Computed values

- hexagonal ZrCuGa (P6_3/mmc): DFT-r2SCAN (remark: metallic, and in good metals electrons carry most of the heat) B/G 1.79, longitudinal sound velocity vL 5.51 km/s, transverse elastic wave velocity vt 3.12 km/s, vm 3.47 km/s, Debye temperature 406 K, theoretical minimum κL 1.0 W m-1 K-1
- trigonal MgCdS2 (P3m1): DFT-r2SCAN Cd 4d electron count per atom (filled states) 10, Cd 4d-band center vs. VBM (occupied states) -7.62 eV, S 3p electron count per atom (filled states) 5.3, S 3p-band center vs. VBM (occupied states) -1.82 eV